With DFT (r2SCAN), we obtain for Co₄AlGe₃ in R3 an energy of formation of -0.2 eV/atom.
Calculations on NaPbBi₇Si₆O₂₄ in P3 with DFT (r2SCAN) yield an energy of formation of -2.1 eV/atom.
Calculations on Ba₆Sn₅O₁₆ in I4/mmm with DFT (r2SCAN) yield an energy of formation of -2.5 eV/atom.
Calculations on NdPt₃Be₂ in Cmmm with DFT (r2SCAN) yield an energy of formation of -0.8 eV/atom.
With DFT (r2SCAN), we obtain for TiVC₂ in I4₁/amd an energy of formation of -0.8 eV/atom.
Calculations on SrSc₂Hf₂Sb₂S in I4/mmm with DFT (r2SCAN) yield an energy of formation of -1.1 eV/atom.
Calculations on Rh₂GaAs in Pmc2₁ with r2SCAN+rVV10 yield an energy of formation of -0.6 eV/atom.
With hybrid DFT (HSE06), we obtain for NaAsS2 in R-3 an energy of formation of -0.6 eV/atom.
Calculations on W₈Mo₂N₁₁ in Cmmm with DFT (r2SCAN) yield an energy of formation of -0.4 eV/atom.
With r2SCAN+rVV10, we obtain for Al₄BiSb₃ in I-42m an energy of formation of -0.2 eV/atom.
Calculations on Tl₂La₂Ti₃O₁₀ in I4/mmm with r2SCAN+U+rVV10 yield an energy of formation of -3.1 eV/atom.
With r2SCAN+rVV10, we obtain for CsCuPd₃Se₄ in P3m1 an energy of formation of -0.4 eV/atom.